r²SCAN molecular dynamics run on hydroxylated monoclinic HfO2(001), with 7.6 bridging OH per nm², then modified (OH replaced by F: 5.7 per nm²), recoil ejection of HfF from the surface, outward-normal kick to the whole HfF group incl. shared ligands, 4 Hf-O, 1 Hf-F and 1 F-Hf bonds to the surface, Hf 1.16 Å below the highest atom, 1.06 nm² cell, 0 K (remark: not checked against measurements) finished: estimated outward kinetic energy of the ejected HfF2O after a recoil of 17.54 eV = 1.99 eV, estimated outward kinetic energy of the ejected HfF2O after a recoil of 29.24 eV = 13.72 eV
r²SCAN run on amorphous phase of In-Ga-Zn-O with 4:2:3 cation stoichiometry, O atom (bonded to 3 In and 1 Zn; 3.06 Å from the defect) at an O vacancy with one H 2.2 Å away (charge -1; as H on metal; the missing O was bonded to 2 In and 2 Ga; the metals nearest to the vacant site are In at 1.5 Å, Zn at 1.7 Å, In at 2.3 Å, Ga at 2.8 Å and Ga at 3.7 Å) (remark: such values missed their lab check; a learned potential made the glass; metals trap two of the electrons, and in HSE06 such forms are almost never as stable as charge +1) finished: C_Q (e²qQ/h) of ¹⁷O = 2.02 MHz, η_Q = 0.49
CCSD(T)//ωB97X-D3(BJ) run on gaseous ZnEt2(OH2), name: aquadiethylzinc (remark: not checked against measurements; the ion is at best metastable) finished: vertical detachment energy of the anion (weakly bound fragments) = 0.63 eV
RPBE//rev-vdW-DF2 run on formation of CH3O* and H* from CH3OH* on the Ru(0001) slab with Cp preadsorbed at a surface density of 1.9 nm⁻², lateral cell area: 1.59 nm² finished: reverse E_a relative to isolated adsorbed products = 1.00 eV
r²SCAN+rVV10 run on substrate-free ZrO2 film with a thickness of 8 cation layers, cut parallel to the (011) plane of the polar Pca21 crystal, polar c axis, -3% in-plane biaxial strain, unpassivated (remark: not checked against measurements; includes the effect of the field from its faces' net charge; it may have no barrier to the lower form; only metastable) finished: surface excess stress per side of the slab, parallel to the 5.12 Å cell axis (negative if compressive) = 0.61 N/m, excess stress per surface transverse to the 5.12 Å cell edge (positive values tensile) = 5.03 N/m, absolute excess shear stress per surface along the 5.12 Å lattice vector = 0.82 N/m
r²SCAN+rVV10 run on (001)-oriented polar orthorhombic HfO2 film (space group Pca2_1) between two short-circuited IrAl(110) electrodes, 8 cation planes thick, CsCl-type IrAl strained to fit the film, abrupt single-domain model, polarization counted from cubic fluorite, polarized from bottom to top, with one O moved from the film's outermost layer into the electrode at the top interface, one per 79 Å², neutral cell, planes counted from the interface that the polarization points away from (remark: not checked against measurements) finished: defect-induced band shift in cation layer 1 with respect to the Fermi level = -0.02 eV, defect-induced band shift in cation layer 2 with respect to the Fermi level = -0.04 eV, defect-induced band shift in cation layer 3 with respect to the Fermi level = -0.07 eV, defect-induced band shift in cation layer 4 with respect to the Fermi level = -0.09 eV, defect-induced band shift in cation layer 5 with respect to the Fermi level = -0.12 eV, defect-induced band shift in cation layer 6 with respect to the Fermi level = -0.14 eV
r²SCAN on HSE06 geometries run on ordered Hf0.5Zr0.5O2 [#7], Hf-site Ta neighboring Hf-site Al (Ta_Hf–Al_Hf), polar orthorhombic phase, Hf and Zr in alternate (001) planes, charge +1, spin 1/2, about C1 symmetry, nucleus: Hf with 7 O at 2.02 to 2.47 Å, 2.47 Å from the atom with the most spin (remark: the isotropic part lacks core polarization) finished: ¹⁷⁷Hf Fermi contact hyperfine interaction = -9.47 MHz, dipolar ¹⁷⁷Hf hyperfine coupling constant T (A∥ = a_iso + 2T) = 0.30 MHz
LAK on r²SCAN geometries run on In-site-doped InGaZnO4 (R3m, W/(W + In) = 4 at.%, N_W = 4.9×10²⁰ cm⁻³), Ga and Zn each in their own layers, supercell of neutral dopants, lattice constants from undoped r2SCAN, 3m dopant site, SOC not included (remark: the same calculation in HSE06 missed its lab check; dopant states pin the Fermi level, so the carrier count is an estimate) finished: calculated energy gap change due to doping, between the band edges of host character = 0.003 eV